DFT results

Rh(acac)3(ads) → Rh(acac)2(ads) + acac(ads) on acac-precovered Rh(211) (1.1 acac/nm²) (1.78 nm² cell, acac: acetylacetonate) was studied in harmonic transition-state theory on rev-vdW-DF2 (remark: this method missed its lab check on clean surfaces' barriers; DFT didn't follow the whole path; may be too fast, as any rise to the separated fragments isn't counted), where its log10 of the forward rate constant in s⁻¹ (200 °C) equals -0.7, its log10 of the forward rate constant in s⁻¹ (300 °C) equals 1.8 and its log10 of the forward rate constant in s⁻¹ (400 °C) equals 3.6.
Within harmonic transition-state theory on r²SCAN+rVV10//rev-vdW-DF2, the reaction Ru(dmbd)(CO)3* → Ru(dmbd)(CO)2* + CO* on Al-terminated RuAl(100) precovered with 22.3 Ru per nm² (1.61 nm² cell, dmbd: 2,3-dimethylbutadiene) (remark: the same calculation in rev-vdW-DF2 missed its lab check on clean surfaces' barriers; may include the slab's own magnetism; an adsorbed state may be short-lived; it may split as it lands; the search may have missed a lower arrangement of the layer; may be too fast, as any rise to the separated fragments isn't counted) is found to have a log10 of the forward rate constant in s⁻¹ (200 °C) of 11.9, a log10 of the forward rate constant in s⁻¹ (300 °C) of 12.1 and a log10 of the forward rate constant in s⁻¹ (400 °C) of 12.3.
Within harmonic transition-state theory on optB88-vdW//rev-vdW-DF2, the bond-breaking step NH3* → NH2* + H* on fluorine-precovered molybdenum (321), 10.8 F nm⁻² (in-plane cell area 1.11 nm²) (remark: the same calculation in rev-vdW-DF2 missed its lab check on clean surfaces' barriers) is found to have a log10 of the forward rate constant in s⁻¹ (200 °C) of 2.1, a log10 of the forward rate constant in s⁻¹ (300 °C) of 3.8, a log10 of the forward rate constant in s⁻¹ (400 °C) of 5.1 and a log10 of the backward rate constant in s⁻¹ (300 °C, per site at unit coverages) of 2.7.
the reaction Ru(dmbd)(CO)3* → Ru(dmbd)(CO)2* + CO* on Ru(10-15) precovered with 5.9 O per nm² (1.69 nm² cell, dmbd: 2,3-dimethylbutadiene) was studied in harmonic transition-state theory on RPBE//rev-vdW-DF2 (remark: the search may have missed a lower arrangement of the layer; may be too fast, as any rise to the separated fragments isn't counted), where its log10 of the forward rate constant in s⁻¹ (200 °C) equals 11.8, its log10 of the forward rate constant in s⁻¹ (300 °C) equals 12.1, its log10 of the forward rate constant in s⁻¹ (400 °C) equals 12.2 and its log10 of the reaction probability per collision from the gas (300 °C, if the layer doesn't block it) equals -7.4.